DFT results

Calculations on Ti4CO5 (space group C2/m) with r²SCAN yield an atomic volume of 11 Å³ per atom.
With HSE, we obtain for KCdAsO4 (space group R-3) a theoretical minimum direct band gap of 4.22 eV.
Calculations on scandium indium oxide (ScInO3) (space group R-3) with r²SCAN yield a shear elastic modulus of 77 GPa and a Young modulus of 204 GPa.
Calculations on the (10-10) surface plane of magnesium iron germanide (MgFe6Ge6) (space group P6/mmm) with r²SCAN yield a γ_surf of 1.3 J/m^2.
With HSE, we obtain for K3Cu3As2 (space group R-3m) a total magnetic moment per atom of 0.0 μ_B/atom.
With r²SCAN, we obtain for the (111) surface plane of Co3Ni13 intermetallic (space group Amm2) a γ_surf of 2.3 J/m^2.
Calculations on the (112) surface plane of iridium silicide (Ir4Si5) (space group P-4c2) with r²SCAN+rVV10 (remark: the crystal distorts in a learned potential) yield an electron affinity χ from a semilocal functional of 4.24 eV and a semi-local DFT ionization potential (IP) of 4.65 eV.
With r²SCAN, we obtain for tungsten aluminum silicide (W2AlSi3) (space group P4mm) a formation energy from the elements of -0.3 eV atom⁻¹.
Calculations on the (11-20) surface of ZnGaSbTe (space group R3m) with r²SCAN+rVV10 yield a γ_surf of 0.6 J/m^2.
With r²SCAN, we obtain for hafnium nitride (Hf3N) (space group Cmmm) an atomic volume of 17 Å³ per atom.
Calculations on Bi2Si2O7 (space group C2/m) with HSE yield a theoretical minimum direct band gap of 3.56 eV, a bandgap calculated with spin–orbit coupling (SOC) of 3.01 eV, a crystallographic density Dx of 6.35 g/cm^3 and an energy above the convex hull of competing phases of 60 meV atom⁻¹.
Calculations on the (101) surface plane of SrPtSn intermetallic (space group Pnma) with r²SCAN (remark: on (101), next to Pt, Sn and Sr) yield an energy barrier for N2 dissociation from the molecularly adsorbed state (r²SCAN) of 3.13 eV, a r2SCAN N2(g) dissociative chemisorption barrier of 2.95 eV, a r²SCAN co-adsorption energy of adjacent N2 fragments of 2.66 eV and a r2SCAN TS energy for N2 dissociation relative to the gas-phase molecule and clean surface of 2.947 eV.
Calculations on the (100) surface of NdIr2 (space group Fd-3m) with GGA-PBEsol yield a γ_surf of 2.1 J/m^2.
With r²SCAN, we obtain for Bi12CoO20 sillenite an equilibrium crystal shape (ECS) elongation of 1, a flatness of the Wulff construction of 1, a Wulff-averaged surface energy of 0.556 J/m^2, a 5 nm particle formation energy of -1.202 eV atom⁻¹ and a sphericity of the Wulff shape of 0.97.
With r²SCAN+rVV10, we obtain for the (0001) surface of Y3N2 (space group R-3m) a work function of 3.6 eV.
Calculations on magnesium cadmium zinc selenide (Mg2CdZn2Se5) (space group I-4m2) with HSE yield a theoretical minimum direct band gap of 2.49 eV.